Computed values

HSE06-D3(BJ)//r²SCAN+rVV10 predicts that an inhibitor layer of pyrrole (bound by pyrrole + OH* → C4H4N* + H2O) on amorphous SiO₂ surface with an OH density of 4.1 nm⁻² (simulation cell cross-section 1.45 nm²) (remark: r2SCAN+rVV10 missed its lab check on layers' densities and losses; one patch of a glass that a learned potential made; the slab has a lower form; this layer may not form) has a reaction energy per newly adsorbed molecule as the surface density rises from 0 to 0.7 molecules/nm² of 0.24 eV, a reaction energy per newly adsorbed molecule as the surface density rises from 0.7 to 1.4 molecules/nm² of 0.33 eV and a reaction energy per newly adsorbed molecule as the surface density rises from 1.4 to 2.1 molecules/nm² of 0.52 eV.
RPBE//r²SCAN+rVV10 gives an inhibitor layer of phenol (bound by phenol → C6H5O* + ½ H2) on pristine W(110) (simulation cell cross-section 1.48 nm²) (remark: r2SCAN+rVV10 missed its lab check on layers' densities and losses; its electronic state is in doubt) a reaction energy per newly adsorbed molecule as the surface density rises from 2.7 to 3.4 molecules/nm² of 0.26 eV.
optB88-vdW on rev-vdW-DF2 geometries gives an ordered monolayer of the thiol C11H25NS (R-SH → RS* + H*, R = 11-aminoundecyl, H* on a surface anion) on bare (1̄11)-oriented monoclinic HfO₂ surface (remark: not checked against measurements; a small difference, which magnifies errors; at one density or more, protons moved, so the layer isn't quite the equation's product) a differential reaction energy per molecule from 2.29 to 4.58 molecules/nm² (negative = favorable) of -2.3 eV.
rev-vdW-DF2 predicts that an ordered monolayer of the thiol C7H8S (R-SH → RS* + ½ H2, R = benzyl) on clean copper (111) surface (remark: not checked against measurements; without the metal adatoms that real thiolates bind; a small difference, which magnifies errors) has a differential reaction energy per molecule from 3.64 to 4.55 molecules/nm² (negative = favorable) of -1.6 eV and a differential reaction energy per molecule from 4.55 to 5.21 molecules/nm² (negative = favorable) of 0.8 eV.
r²SCAN+rVV10 on rev-vdW-DF2 geometries predicts that an ordered monolayer of the phosphonic acid C4H11O3P (R-PO(OH)2 → RPO3* + H2, R = butyl) on bare TiN(100) (remark: not checked against measurements; a small difference, which magnifies errors) has a differential reaction energy per molecule from 3.20 to 3.74 molecules/nm² (negative = favorable) of -1.0 eV and a differential reaction energy per molecule from 3.74 to 4.48 molecules/nm² (negative = favorable) of -2.6 eV.
rev-vdW-DF2 gives an ordered monolayer of the sulfonic acid C18H38O3S (R-SO3H → RSO3* + ½ H2, R = octadecyl) on clean cobalt (0001) surface (remark: not checked against measurements; a small difference, which magnifies errors) a differential reaction energy per molecule from 3.17 to 3.81 molecules/nm² (negative = favorable) of -2.2 eV and a differential reaction energy per molecule from 3.81 to 4.76 molecules/nm² (negative = favorable) of -3.1 eV.
BEEF-vdW on rev-vdW-DF2 geometries gives an ordered monolayer of the carboxylic acid C13H10O2 (R-COOH → RCOO* + H*, R = biphenyl-4-yl, H* on a surface anion) on bare anatase TiO2(101) (remark: not checked against measurements; a small difference, which magnifies errors; at one density or more, protons moved, so the layer isn't quite the equation's product) a differential reaction energy per molecule from 2.58 to 3.45 molecules/nm² (negative = favorable) of -1.9 eV and a differential reaction energy per molecule from 3.45 to 5.17 molecules/nm² (negative = favorable) of 1.0 eV.
r²SCAN+rVV10 on rev-vdW-DF2 geometries predicts that an ordered monolayer of the thiol C11H24S (R-SH → RS* + H*, R = undecyl, H* on a surface anion) on bare Cu2O(111) (remark: not checked against measurements; a non-stoichiometric surface may be more stable; a small difference, which magnifies errors; at one density or more, the molecules pull a cation off the surface, and may etch it; at one density or more, includes a rearrangement of the surface) has a differential reaction energy per molecule from 3.23 to 4.84 molecules/nm² (negative = favorable) of -2.6 eV.
r²SCAN+rVV10 on rev-vdW-DF2 geometries predicts that an ordered monolayer of the sulfonic acid C6H6O3S (R-SO3H → RSO3* + H*, R = phenyl, H* on a surface anion) on bare monoclinic WO3(001) (remark: not checked against measurements; a small difference, which magnifies errors; at one density or more, protons moved, so the layer isn't quite the equation's product) has a differential reaction energy per molecule from 1.84 to 3.69 molecules/nm² (negative = favorable) of -1.8 eV.
BEEF-vdW on rev-vdW-DF2 geometries gives an ordered monolayer of the sulfonic acid C12H26O3S (R-SO3H → RSO3* + H*, R = dodecyl, H* on a surface anion) on bare (1̄11)-oriented monoclinic ZrO₂ surface (remark: not checked against measurements; a small difference, which magnifies errors) a differential reaction energy per molecule from 2.25 to 4.51 molecules/nm² (negative = favorable) of -1.4 eV.
optB88-vdW on rev-vdW-DF2 geometries predicts that an ordered monolayer of the phosphonic acid C18H39O3P (R-PO(OH)2 → RPO3H* + H*, R = octadecyl, H* on a surface anion) on clean (0001) facet of α-phase Al₂O₃ (remark: not checked against measurements; a small difference, which magnifies errors; at one density or more, protons moved, so the layer isn't quite the equation's product; at one density or more, includes a rearrangement of the surface) has a differential reaction energy per molecule from 2.56 to 3.41 molecules/nm² (negative = favorable) of -3.8 eV and a differential reaction energy per molecule from 3.41 to 5.11 molecules/nm² (negative = favorable) of -5.2 eV.
rev-vdW-DF2//r²SCAN+rVV10 gives an inhibitor layer of C6H6 (bound by C6H6 → C6H6*) on pristine Ru(0001) (simulation cell cross-section 1.57 nm²) (remark: r2SCAN+rVV10 missed its lab check on layers' densities and losses) a reaction energy per newly adsorbed molecule as the surface density rises from 0 to 0.6 molecules/nm² of -2.46 eV, a reaction energy per newly adsorbed molecule as the surface density rises from 0.6 to 1.3 molecules/nm² of -2.18 eV, a reaction energy per newly adsorbed molecule as the surface density rises from 1.3 to 1.9 molecules/nm² of -1.92 eV and a reaction energy per newly adsorbed molecule as the surface density rises from 1.9 to 2.5 molecules/nm² of -1.62 eV.